We ran r²SCAN+SOC on intermetallic WRu3 [P63/mmc] (using the TaRu3 cell parameters) and found that its density of states within about 0.2 eV of the Fermi level is 1.061 states/eV per atom. When intermetallic ScZr3 [P4/mmm] is calculated with WC, the density of states within about 0.2 eV of the Fermi level is 1.580 states/eV per atom and the mean Fermi velocity is 2.407 10⁵ m/s. When PdFeOTe [P4/nmm] (-1% [110] uniaxial strain) is calculated with optB88-vdW+U, the density of states within about 0.2 eV of the Fermi level is 0.426 states/eV per atom, the spin polarisation near the Fermi level is -0.93 % and the largest spin moment on one atom is 3.842 μB. When CdLa3O [Pm-3m] (-1% uniaxial strain along [110]) is calculated with optB88-vdW (remark: doubtful), the density of states within about 0.2 eV of the Fermi level is 0.677 states/eV per atom. When intermetallic HfPd2 [Fddd] is calculated with HSE06, the density of states within about 0.2 eV of the Fermi level is 0.169 states/eV per atom. We ran MS0 on Cu7Al [P-6m2] (on the lattice of Zn7Al) and found that its density of states within about 0.2 eV of the Fermi level is 0.303 states/eV per atom. We ran HSE06 on Ca2RuN2 (calcium ruthenium nitride) [I4/mmm] (remark: doubtful) and found that its density of states within about 0.2 eV of the Fermi level is 0.103 states/eV per atom. When SnSbAs2 [Cm] is calculated with PBEsol, the density of states within about 0.2 eV of the Fermi level is 0.456 states/eV per atom, the mean Fermi velocity is 9.212 10⁵ m/s, the shear modulus (Hill average) is 24.71 GPa, the Young's modulus (Hill average) is 64.78 GPa, the Drude plasma energy (mean over directions) is 7.715 eV and the resistivity times mean free path, ρλ (mean over directions) is 10.45 10⁻¹⁶ Ω m². We ran r2SCAN on GeMoTe3 [R-3] and found that its density of states within about 0.2 eV of the Fermi level is 0.154 states/eV per atom, its spin polarisation near the Fermi level is -4.95 % and its largest spin moment on one atom is 2.532 μB. We ran r2SCAN on Sc3Pt2Al [Immm] (-1% biaxial strain in the (001) plane) and found that its density of states within about 0.2 eV of the Fermi level is 0.592 states/eV per atom, its energy relative to the unstrained cell is 1.836 meV/atom and its mean in-plane stress, positive in tension is -1.685 GPa. When A15 Nb3Rh is calculated with HSE12+SOC, the density of states within about 0.2 eV of the Fermi level is 0.327 states/eV per atom. When intermetallic Ti6Cd2Cu [Fmmm] (uniaxial strain ∥ [010]: +2.25%, transverse dimensions constant) is calculated with HSE06, the density of states within about 0.2 eV of the Fermi level is 0.378 states/eV per atom. When intermetallic TiTaCr4 [F-43m] ((110) biaxial strain, ε_∥ = +2%, ε_⊥ = 0) is calculated with HSE03+SOC, the density of states within about 0.2 eV of the Fermi level is 0.458 states/eV per atom, the energy relative to the unstrained cell is 17.50 meV/atom and the mean in-plane stress, positive in tension is 10.10 GPa. When La2AlSi2 [Immm] is calculated with PBEsol, the density of states within about 0.2 eV of the Fermi level is 0.767 states/eV per atom, the shear modulus (Hill average) is 48.65 GPa, the Young's modulus (Hill average) is 120.3 GPa, the Poisson's ratio (Hill average) is 0.237, the longitudinal speed of sound in a polycrystal is 5.164 km/s and the transverse speed of sound in a polycrystal is 3.033 km/s. We ran r²SCAN-L on BaSr2SnC [P4/mmm] and found that its density of states within about 0.2 eV of the Fermi level is 1.145 states/eV per atom. We ran PBEsol on AgGeP [R3m] and found that its density of states within about 0.2 eV of the Fermi level is 0.331 states/eV per atom and its mean Fermi velocity is 7.297 10⁵ m/s.